DFT results

At the r²SCAN level, B19 MoIr shows a mean Bader charge (Mo) of 0.86 e and a mean Bader charge (Ir) of -0.86 e.
At the r2SCAN+rVV10 level, La7TcBr12 in R-3 shows a volume of 35.3 Å³ per atom.
At the r²SCAN level, Na3Ag2Sn4 in C2/m shows a unscreened plasma energy of free electrons of 3.10 eV, a least unscreened plasma energy over polarisations of 2.04 eV, a lowest plasmon of 11.43 eV, a sunlight absorbed by an opaque piece of 50 %, a daylight through a 10 nm film of 15 % and a width of hyperbolic range of 0.00 eV.
According to r2SCAN with spin–orbit coupling, KCaAl2F9 in C222_1 has a valence spin splitting of 0.00 meV and a conduction spin splitting of 0.00 meV.
According to r²SCAN, Ba4InGa3 in Pmm2 has a nearest neighbours (Ga–Ga) of 2.66 Å, a nearest neighbours (In–Ga) of 2.77 Å, a nearest neighbours (Ba–Ga) of 3.48 Å and a nearest neighbours (Ba–In) of 3.62 Å.
According to r2SCAN+rVV10, CuPtS4 in C2/c has a states at the Fermi level per eV per atom of its element (Cu 3d) of 0.24, a states at the Fermi level per eV per atom of its element (Pt 5d) of 0.12 and a states at the Fermi level per eV per atom of its element (S 3p) of 0.19.
According to r2SCAN+rVV10, RbGdMnSe3 in Cmcm has a band centre from the valence band top (filled shells, Mn 3d) of -2.51 eV, an electrons per atom (filled shells, Se 4p) of 4.9 and a band centre from the valence band top (filled shells, Se 4p) of -1.95 eV.
At the r²SCAN level, AgPb2PuO6 in R3 shows a volume of 15.4 Å³ per atom.